Computed values

[harmonic transition-state theory on optB88-vdW//rev-vdW-DF2] Cl loss from MoOCl4* to give MoOCl3* and Cl* on the Si-terminated (110) facet of Mo3Si already carrying 8.9 Si adatoms per nm², 1.35 nm² cell (remark: the same calculation in rev-vdW-DF2 missed its lab check on clean surfaces' barriers; no saddle, as the path falls straight to the products; may be too fast, as any rise to the separated fragments isn't counted): log₁₀ of the surface reaction probability per collision from the gas phase at 300 °C = 0.0
[ωB97M-V//ωB97X-D3(BJ)] gaseous Ni(SiHCl2)(tmeda)Cl, tmeda: tetramethylethylenediamine: spin multiplicity of the ground state = 1
[r²SCAN] InAlP2 (P-4m2) with Zn on 6.25% of the In sites (6.8×10²⁰ cm⁻³), ordered alloy, periodic array of neutral dopants, at the undoped r2SCAN lattice, no spin-orbit coupling (remark: not checked against measurements): rms hole–defect scattering matrix element of the dopant multiplied by supercell volume Ω, for q = 0.55 Å⁻¹ at 0.19 eV from the valence band maximum = 40 eV Å³
[HSE] As2Se3 (C2/m), potassium at the arsenic position (K_As), on the 4i site with 3 Se neighbours at a mean 2.47 Å, with the pure elements as reservoirs (remark: not checked against measurements): defect formation enthalpy with the Fermi energy at midgap = -1.38 eV, ground-state defect charge for E_F − E_V = E_g/2 = -2 e, E_form at the VBM (q = 0) = -0.93 eV, E_form at the VBM (q = -2) = -0.36 eV
[r²SCAN] 3C-SiC (F-43m), Se on Si's site next to a vacancy of Si, in the lowest form on its migration path (remark: not checked against measurements): relaxation volume in charge state +1 with the Fermi level at the valence band maximum = -5.1 Å^3, relaxation volume for q = +1, E_F at the CBM = -5.5 Å^3
[r2SCAN-D4/SMD//B3LYP-D4] HF2⁻-induced splitting of Zr(OH)F2-OZr(OH)3 (ZrO2 model cluster) at its Zr–O bond under aqueous conditions, 3 further explicit waters, etchant at 1 mol/L, a path on which the metal first binds the new group (remark: this method missed its lab check; the metal has fewer neighbors than in many solids, so may react far more easily than its film; the metal may hold too few waters; ωB97M-V's barriers on metals are below measured ones; forms with a further bridge, which can be much lower, were left out): Gibbs energy of activation at 25 °C taken as the largest increase from the reactants or any preceding minimum = 42.3 kJ/mol, base-10 logarithm of the per-bond Eyring rate in s⁻¹ at 25 °C and an etchant concentration of 1 mol L⁻¹ = 5.4
[RPBE ΔSCF on r2SCAN+rVV10 geometries] pristine aluminum (111) substrate, Cl atom (in Cl5Si2; bonded to Si; one of 4 alike) of reacted Si2Cl6 (split into Cl5Si2 (on Al) and Cl (on Al)), coverage 0.91 per nm² (remark: its lab check passed, but had no case like this; other products may be lower; a charge-transfer final state, so the main line may lie higher): Cl 2p3/2 binding energy (referenced to the Fermi level, calibrated to one measured line) = 199.87 eV
[HSE] hexagonal La2O3, carbon at the lanthanum position (C_La), net spin 0 μB at charge +1 and 1 μB at charge 0 (remark: one charge is never the lowest (negative U); the host also self-traps holes; such energies were too low in their lab check): E_em for hole capture at q = 0 (vertical, if radiative) = 3.63 eV